{"compound": "freestanding ZrO2 membrane with (111) faces and 3 cation layers, derived from the polar oIII polymorph (Pca2_1)", "system": "polar axis c, bare", "method": "HSE06 on r2SCAN+rVV10 geometries", "remark": "not checked against measurements; the k-mesh can miss a band edge", "ionisation energy of the positively polarised face [eV]": 7.03, "ionisation potential at the negatively polarised face [eV]": 7.88, "Eea (positively polarised face) [eV]": 2.29, "electron affinity χ of the negatively poled surface [eV]": 3.13, "theoretical band gap Eg (counting any surface states) [eV]": 4.75}